Within r2SCAN+rVV10, a shorted metal-insulator-metal capacitor with CoAl(110) electrodes and a wurtzite ZnO(0001) dielectric (8 cation planes thick, CsCl-type CoAl strained to fit the film, single domain, planes counted from the interface that the polarization points away from) (remark: not checked against measurements; an interface reacted) is found to have a layer-projected DOS at the Fermi energy, cation layer 1 of 0.033 per eV per cation, a layer-projected DOS at the Fermi energy, cation layer 2 of 0.0099 per eV per cation, a layer-projected DOS at the Fermi energy, cation layer 3 of 0.0081 per eV per cation, a layer-projected DOS at the Fermi energy, cation layer 4 of 0.0052 per eV per cation, a layer-projected DOS at the Fermi energy, cation layer 5 of 0.0027 per eV per cation and a layer-projected DOS at the Fermi energy, cation layer 6 of 0.0020 per eV per cation. Within PBEsol, a random distribution of Ni on the Cu sublattice of Cu (copper) (Fm-3m, No. 225) (5.8 per 100 lattice sites) is found to have a density of 9.36 g/cm^3 and a volume change relative to the perfect crystal with the same number of lattice sites (uncertainty at least 0.5 percentage points) of -0.3 %. The ligand transfer F* + SiI4 → I* + SiFI3, which hands I to a top La atom (originally bonded to 9 F) on (0001) surface of LaF3 (1.33 nm² cell) was studied in HSE06-D3(BJ)//r2SCAN+rVV10 (remark: not checked against measurements), where its E_ads of the reactant prior to reaction (more negative = stronger binding) equals -1.09 eV. Within r2SCAN, a free-standing 0.85 nm thick (11-20) film of Al3Ir (P63/mmc) (4 atomic layers, 300 K, current along [1-100]) (remark: not checked against measurements) is found to have a Sharvin conductance per unit width of 5.14 G₀/nm, a Sharvin conductance per unit cross section G_Sh/A of 0.466 ×10¹⁵ S/m², a ballistic conductance per unit area relative to bulk of 1.99 and an electrical conductivity normalized to the bulk value for the same constant relaxation time of 1.95. Within r2SCAN, an added oxygen atom in amorphous Ru50Ti50 (in one cell, at the highest saddle of the easiest endless path, with nearby atoms Ti 2.01, Ti 2.05, Ru 2.08, Ti 2.13, Ru 2.31 Å away) (remark: a learned potential made the glass; no mode is imaginary here, as the unstable one also moves the host) is found to have a lowest of the three O vibrational frequencies with host atoms fixed of 60 cm^-1, a ν_2 of O (fixed host, ν_1 ≤ ν_2 ≤ ν_3) of 394 cm^-1 and a vibrational frequency ν_max of O (highest of 3 modes, fixed host) of 434 cm^-1. 4H-SiC (P63mc) with Se on 1.56% of the Si sites (7.6×10²⁰ cm⁻³) (periodic array of neutral dopants, site beside 4 C (quasi-cubic), at the undoped r2SCAN lattice, site symmetry 3m, no spin-orbit coupling) was studied in r2SCAN (remark: not checked against measurements; another form is close in energy, and other methods may prefer it), where its conduction band edge shift ΔE_c on doping (lowest split level) equals -0.117 eV, its spectral weight of the lowest level of the split conduction band edge equals 77 %, its E(2nd-lowest split CBM level, doped) − E_CBM(undoped) equals 0.096 eV and its spectral weight (split conduction band edge, 2nd-lowest level) equals 13 %. An In atom (bonded to 5 O; 3.89 Å from the defect) at an O vacancy (charge +2; the missing O was bonded to 2 In and 2 Zn; nearest metals Zn at 2.4 Å, In at 2.6 Å, Zn at 2.6 Å, In at 2.7 Å and In at 3.3 Å) in amorphous In-Ga-Zn oxide (In:Ga:Zn = 5:1:3) was studied in HSE06 on r2SCAN geometries (remark: such values missed their lab check, which had only other elements; a learned potential made the glass; includes a lasting rearrangement of the glass), where its ¹¹⁵In quadrupole coupling C_Q (eQV_zz/h) equals -161 MHz. The reaction Hf(CF3COO)* + 3 F* → Hf vacancy + HfF3(CF3COO)(g) at a top Hf atom (originally bonded to 6 F; already out on the surface, 6.3 Å from its lattice site) on fluorinated m-HfO2(-111) with 18.3 F/nm² (in a rebuilt form of the surface, 1.31 nm² cell) was studied in rev-vdW-DF2//r2SCAN+rVV10 (remark: not checked against measurements; the surface has many rebuilt forms, and lower ones may exist; the surface is metastable, as it has a lower form), where its E_des of the etch product equals 2.46 eV.